First-principles data

## CsLi2SbI6 (R-3)
r2SCAN+rVV10 results
distance between the nearest lithium and iodine atoms: 2.97 Å
distance between the nearest antimony and iodine atoms: 3.02 Å
distance between the nearest cesium and iodine atoms: 3.81 Å

## C20H16Cl2O4S2 (P-1)
r2SCAN+rVV10 results
distance between the nearest carbon and hydrogen atoms: 1.08 Å
closest C–C contact distance: 1.38 Å
distance between the nearest oxygen and sulfur atoms: 1.44 Å
distance between the nearest carbon and chlorine atoms: 1.73 Å

## calcium cobalt oxide Ca2Co2O5 (Ima2)
r2SCAN+U results
distance between the nearest cobalt and oxygen atoms: 1.80 Å
distance between the nearest calcium and oxygen atoms: 2.29 Å

## BaSr3Mg4 (P4/mmm)
r²SCAN results
distance between the nearest strontium and magnesium atoms: 3.62 Å
distance between the nearest barium and magnesium atoms: 3.79 Å

## hafnium rhodium germanide HfRhGe (Pnma)
r²SCAN results
distance between the nearest rhodium and germanium atoms: 2.49 Å
distance between the nearest hafnium and germanium atoms: 2.79 Å

## Mg2Ni3In2 intermetallic (R3m)
r²SCAN results
distance between the nearest magnesium and nickel atoms: 2.57 Å
distance between the nearest nickel and indium atoms: 2.57 Å

## Hf2CoZn intermetallic (P4/mmm)
r²SCAN results
distance between the nearest hafnium and cobalt atoms: 2.80 Å
distance between the nearest hafnium and zinc atoms: 2.80 Å

## C8H8Br2CdN2S2 (P-1)
r2SCAN+rVV10 results
distance between the nearest hydrogen and carbon atoms: 1.08 Å
distance between the nearest nitrogen and carbon atoms: 1.31 Å
closest C–C contact distance: 1.37 Å
distance between the nearest carbon and sulfur atoms: 1.70 Å
distance between the nearest nitrogen and cadmium atoms: 2.36 Å
distance between the nearest hydrogen and bromine atoms: 2.69 Å

## YPd2Bi intermetallic (Pmmn)
r²SCAN results
distance between the nearest yttrium and palladium atoms: 2.88 Å
distance between the nearest palladium and bismuth atoms: 2.90 Å

## Mg2NiRuSb2 (Ibam)
r²SCAN results
distance between the nearest nickel and antimony atoms: 2.63 Å
distance between the nearest ruthenium and antimony atoms: 2.67 Å
distance between the nearest magnesium and ruthenium atoms: 2.75 Å

## YbPd5Ga2 intermetallic (I4/mmm)
r²SCAN results
distance between the nearest palladium and gallium atoms: 2.56 Å
distance between the nearest ytterbium and palladium atoms: 2.92 Å

## Y2PdCu3 intermetallic (Pmm2)
r²SCAN results
closest Cu–Cu contact distance: 2.39 Å
distance between the nearest palladium and copper atoms: 2.51 Å
distance between the nearest yttrium and copper atoms: 2.99 Å
distance between the nearest yttrium and palladium atoms: 3.02 Å

## NiPtBi6 intermetallic (C2/m)
r2SCAN+rVV10 results
distance between the nearest nickel and bismuth atoms: 2.65 Å
distance between the nearest platinum and bismuth atoms: 2.75 Å

## lanthanum copper tin selenide LaCuSnSe3 (P21/m)
r2SCAN+rVV10 results
distance between the nearest copper and selenium atoms: 2.46 Å
distance between the nearest tin and selenium atoms: 2.80 Å
distance between the nearest lanthanum and selenium atoms: 3.06 Å

## Sr2InMoO6 (I4/mmm)
r2SCAN+U results
distance between the nearest molybdenum and oxygen atoms: 1.89 Å
distance between the nearest indium and oxygen atoms: 2.11 Å
distance between the nearest strontium and oxygen atoms: 2.87 Å

## copper magnesium oxide Cu11Mg4O15 (Pm)
r²SCAN results
distance between the nearest copper and oxygen atoms: 1.90 Å
distance between the nearest magnesium and oxygen atoms: 2.01 Å

## Ce2UTaN6 (P21/c)
r²SCAN results
distance between the nearest tantalum and nitrogen atoms: 2.08 Å
distance between the nearest uranium and nitrogen atoms: 2.14 Å
distance between the nearest cerium and nitrogen atoms: 2.35 Å

## La3Ru2Sn3 intermetallic (C2/m)
r²SCAN results
distance between the nearest lanthanum and ruthenium atoms: 2.66 Å
distance between the nearest ruthenium and tin atoms: 2.66 Å
distance between the nearest lanthanum and tin atoms: 3.35 Å
closest Sn–Sn contact distance: 3.43 Å

## Co2NiCu (P4mm)
r²SCAN results
distance between the nearest cobalt and nickel atoms: 2.45 Å
closest Co–Co contact distance: 2.46 Å
closest Cu–Cu contact distance: 2.49 Å

## lithium platinum phosphide Li3Pt2P (I41/amd)
r²SCAN results
distance between the nearest lithium and platinum atoms: 2.48 Å
distance between the nearest platinum and phosphorus atoms: 2.48 Å
closest Li–Li contact distance: 2.56 Å

## barium silver telluride Ba4AgTe3 (Pmmm)
r2SCAN+rVV10 results
distance between the nearest silver and barium atoms: 3.48 Å
distance between the nearest barium and tellurium atoms: 3.48 Å

## Y2Rh6BC (Fm-3m)
r²SCAN results
distance between the nearest rhodium and carbon atoms: 2.06 Å
distance between the nearest rhodium and boron atoms: 2.11 Å
distance between the nearest yttrium and rhodium atoms: 2.94 Å

## terbium boride TbB12 (Fm-3m)
r²SCAN results
closest B–B contact distance: 1.72 Å
distance between the nearest terbium and boron atoms: 2.79 Å

## cesium dysprosium beryllium selenide CsDyBeSe3 (P21/m)
r2SCAN+rVV10 results
distance between the nearest beryllium and selenium atoms: 2.20 Å
distance between the nearest dysprosium and selenium atoms: 2.81 Å
distance between the nearest cesium and selenium atoms: 3.57 Å

## MgRhGa2 (Cmcm)
r²SCAN results
distance between the nearest rhodium and gallium atoms: 2.56 Å
distance between the nearest magnesium and rhodium atoms: 2.69 Å

## tantalum vanadium boride Ta4VB6 (Cmmm)
r²SCAN results
closest B–B contact distance: 1.70 Å
distance between the nearest tantalum and boron atoms: 2.33 Å
distance between the nearest vanadium and boron atoms: 2.41 Å

## sodium promethium plutonium telluride Na2PmPuTe4 (P2/m)
r2SCAN+rVV10 results
distance between the nearest plutonium and tellurium atoms: 3.14 Å
distance between the nearest promethium and tellurium atoms: 3.15 Å
distance between the nearest sodium and tellurium atoms: 3.23 Å

## VNi4Pt4 intermetallic (I4/mmm)
r²SCAN results
closest Ni–Ni contact distance: 2.50 Å
distance between the nearest vanadium and platinum atoms: 2.50 Å

## C7H8CuIN2O2 (P-1)
r2SCAN+rVV10 results
distance between the nearest nitrogen and hydrogen atoms: 1.01 Å
distance between the nearest hydrogen and carbon atoms: 1.08 Å
distance between the nearest carbon and oxygen atoms: 1.22 Å
distance between the nearest nitrogen and carbon atoms: 1.35 Å
closest C–C contact distance: 1.37 Å
distance between the nearest nitrogen and copper atoms: 1.99 Å

## Ta2Nb3W2 intermetallic (C2/m)
r²SCAN results
closest W–W contact distance: 2.75 Å
distance between the nearest niobium and tungsten atoms: 2.79 Å
distance between the nearest tantalum and tungsten atoms: 2.79 Å

## cesium cadmium aluminum fluoride CsCdAlF6 (Imma)
r²SCAN results
distance between the nearest aluminum and fluorine atoms: 1.80 Å
distance between the nearest cadmium and fluorine atoms: 2.18 Å
distance between the nearest cesium and fluorine atoms: 3.02 Å

## C7H7Br (P21)
r2SCAN+rVV10 results
distance between the nearest carbon and hydrogen atoms: 1.08 Å
closest C–C contact distance: 1.39 Å
distance between the nearest carbon and bromine atoms: 2.01 Å